[r²SCAN] monoclinic HfO₂ (P2₁/c, #14), Tiᵢ, charge +4, atom: Hf with 7 O at 1.96 to 2.38 Å and 1 Ti at 2.62 Å, 2.6 Å from the defect: QTAIM atomic charge of Hf in the ground state = 2.54 e, change in Hf Bader charge relative to the perfect crystal = -0.11 e
[r2SCAN on r2SCAN+rVV10 geometries] α-cristobalite SiO2(101) with 4.9 single silanols per nm², Hf atom (in C6H18HfN3OZn; bonded to O and 3 N) of the adsorbed product of the step Zn-O-H* + Hf(NMe2)4 → Zn-O-Hf(NMe2)3* + HNMe2 (earlier: ZnMe2 binds at O-H and loses Me as CH4, then H2O replaces the grafted group's Me with OH, releasing CH4), coverage 0.61 per nm² (remark: the product may have lower forms): atoms-in-molecules (AIM) charge on Hf in the ground state = 2.33 e, Bader atomic charge q(Hf) in the core-hole final state, hole charge counted = 2.35 e, Bader electron gain ΔN of the adsorbate in response to core ionization (overestimates the transferred charge) = 0.10